1. β-Si3N4 (P63/m), Hf on Si's site next to O on N's site: PBE0 (remark: some electrons of Hf_Si(-2) may be the host's own; the host may rearrange around O_N(-1)) pairing energy for (Hf_{Si}–O_{N})³⁻ formed from Hf_{Si}²⁻ + O_{N}¹⁻ (isolated defects minus complex) 1.96 eV
2. 4H-SiC, oxygen at an interstitial site adjacent to a sulfur-for-carbon substitution: HSE pairing energy for E_F = E_v + E_g/2 (isolated defects minus complex) 0.21 eV, pairing energy for n-type limit, E_F = E_c (isolated defects minus complex) 1.12 eV, pairing energy for neutral defects (isolated defects minus complex) 2.41 eV